Calculated properties

| compound | symmetry | theory | remark | formation enthalpy [eV per atom] |
|---|---|---|---|---|
| SnZrSe4 | P2/m | SevenNet-l3i5 (machine-learned potential) | doubtful: it includes the strain energy of another functional's geometry | -0.8 |
| CuGaPCl | I212121 | DFT (PBE) | - | -0.3 |
| GaInS3 | R3c | PET-OMAD-S (machine-learned potential) | - | -0.6 |
| CuZnF4 | I4/mcm | SevenNet-0 (machine-learned potential) | - | -1.8 |